r2SCAN+rVV10 with HSE06 band edges gives Si substituting for Sb in BaSb2F12 (P-1) (defect formation energy minimized over growth conditions) (remark: further charges may be stable) a formation energy with Fermi level in mid gap of 0.41 eV.

r2SCAN with HSE06 band edges predicts that Mo substituting for vanadium in Ca2VO4Cl (Pbcm) (defect formation energy minimized over growth conditions) (remark: further charges may be stable) has a formation energy with Fermi level in mid gap of -0.38 eV.

r2SCAN with HSE06 band edges predicts that S on N's site in La5O2NS4 (C2/m) (in the growth that favours it most) (remark: further charges may be stable) has a formation energy with Fermi level in mid gap of -0.11 eV.

r2SCAN with HSE06 band edges predicts that Ag on Mg's site in AgMgVO4 (Pnma) (in equilibrium with the phases into which the crystal would decompose) has a formation energy with Fermi level in mid gap of -0.12 eV.